First-principles data

Crystal & System & Theory & Remark & log10 r (r in s⁻¹ per free site), from the gas phase at 1 Torr and 400 °C & log10 r (r in s⁻¹ per free site), from the gas phase at 1 Torr and 600 °C & log10 r (r in s⁻¹ per free site), from the gas phase at 1 Torr and 800 °C & log10 r (r in s⁻¹ per free site), from the gas phase at 1 Torr and 1000 °C & log10 k$_{ads}$→TS (k in s⁻¹) at 400 °C & log10 k$_{ads}$→TS (k in s⁻¹) at 600 °C \\
\hline
otherwise H-terminated Si(110) & reaction Ge2H6(g) → Ge2H5* + H* (dissociative adsorption) at two top atoms that surface each other across a trough (bare Si and bare Si), cell cross-section 1.25 nm² parallel to the surface & transition-state theory on HSE06-D3(BJ)//r²SCAN+rVV10 & r2SCAN+rVV10 missed its lab check on barriers; a barrierless path may exist & 4.2 & 3.6 & 3.2 & 3.0 & 11.9 & 12.0 \\